| Crystal | System | Functional | Remark | Result |
|---|---|---|---|---|
| vacuum-separated ZrO₂ (011) slab containing 6 cation planes and constructed from the non-centrosymmetric orthorhombic structure (space group Pca2_1) | c-axis polarization, 38 Å² cell, 3 H₂O added to each surface, 1 H⁺ relocated from the positively poled to the negatively poled surface | one-shot HSE06 on r²SCAN+rVV10 orbitals and geometries | not checked against measurements; some molecules are loosely bound and turn easily; sensitive to the arrangement of H; the k-mesh can miss a band edge | electron affinity (from the bulk band edge, polarization's positive face) 1.21 eV; electron affinity (from the bulk band edge, polarization's negative face) 1.98 eV |
| vacuum-separated Hf₀.₅Zr₀.₅O₂ (100) slab containing 6 cation planes and constructed from the non-centrosymmetric orthorhombic structure (space group Pca2_1) | polar c axis, Hf planes alternating with Zr planes, every face carrying 1 units of 3 O exchanged for 2 N per 26 Å² cell | one-shot HSE06 on r²SCAN+rVV10 orbitals and geometries | not checked against measurements; the k-mesh can miss a band edge | electron affinity (polarization's positive face) 3.22 eV |